{"compound": "Al-As bond breaking by H2O in the water-solvated Al(OH)2(H2O)-AsH2 cluster model of AlAs", "system": "3 further explicit waters, in pure water, hydrolysis", "method": "PBE0-D3(BJ)/SMD//B3LYP-D4", "remark": "this method missed its lab check; includes the metal's uptake of water; the metal may hold too few waters", "Gibbs energy of the reactant complex relative to the separated reactants (25 °C) [kJ/mol]": -21.7, "Gibbs energy of the first transition state relative to the separated reactants (Al-As breaks, 25 °C) [kJ/mol]": 20.3, "Gibbs energy of the intermediate relative to the separated reactants (with the bond broken and no new group other than water on the metal, 25 °C) [kJ/mol]": 6.0, "Gibbs energy of the product complex relative to the separated reactants (25 °C) [kJ/mol]": -78.2}
{"compound": "acidic Si–N hydrolysis (cluster: Si(OH)3-N(CH3)SiH3, model for: SiCN, etchant: aq. H3O⁺)", "system": "3 further explicit waters, etchant at 1 mol/L, associative path", "method": "ωB97M-V/C-PCM//B3LYP-D4", "remark": "this method missed its lab check", "Gibbs energy of the reactant complex relative to the separated reactants (25 °C) [kJ/mol]": 8.2, "Gibbs energy of the first transition state relative to the separated reactants (Si-O forms, 25 °C) [kJ/mol]": 16.0, "Gibbs energy of the intermediate relative to the separated reactants (adduct, 25 °C) [kJ/mol]": 11.5, "Gibbs energy of the second transition state relative to the separated reactants (Si-N breaks and H transfer, 25 °C) [kJ/mol]": 30.4, "Gibbs energy of the product complex relative to the separated reactants (25 °C) [kJ/mol]": -56.9}
{"compound": "aqueous cleavage of the Sn-O bond of Sn(CH3)(OH)2-OSn(OH)2CH3 (a cluster model of a tin-oxo resist) by HF2⁻ with NH4⁺", "system": "3 further explicit waters, etchant at 1 mol/L, its parts already together, a path on which the metal first binds the new group", "method": "ωB97M-V/SMD//B3LYP-D4", "remark": "this method missed its lab check; includes the metal's uptake of water; the metal may hold too few waters; forms with a further bridge, which can be much lower, were left out", "Gibbs energy of the reactant complex relative to the separated reactants (25 °C) [kJ/mol]": -21.5, "Gibbs energy of the first transition state relative to the separated reactants (Sn-F forms, 25 °C) [kJ/mol]": -0.2, "Gibbs energy of the second transition state relative to the separated reactants (Sn-F forms, 25 °C) [kJ/mol]": -21.3, "Gibbs energy of the second intermediate relative to the separated reactants (with the bond whole and a new group other than water on the metal, 25 °C) [kJ/mol]": -59.1, "Gibbs energy of the third transition state relative to the separated reactants (2 H transfers, 25 °C) [kJ/mol]": -31.8}
{"compound": "the aqueous cleavage of the Si-C bond of SiF3-C6H5 (a cluster model of a low-k film, as made or after a plasma) by water", "system": "3 further explicit waters, in pure water, associative path", "method": "LC-ωPBE-D3(BJ)/SMD//B3LYP-D4", "remark": "this method missed its lab check", "Gibbs energy of the reactant complex relative to the separated reactants (25 °C) [kJ/mol]": 22.3, "Gibbs energy of the first transition state relative to the separated reactants (Si-O forms, 25 °C) [kJ/mol]": 28.4, "Gibbs energy of the intermediate relative to the separated reactants (adduct, 25 °C) [kJ/mol]": 14.5, "Gibbs energy of the second transition state relative to the separated reactants (Si-C breaks and 3 H transfers, 25 °C) [kJ/mol]": 119.9, "Gibbs energy of the product complex relative to the separated reactants (25 °C) [kJ/mol]": -71.7}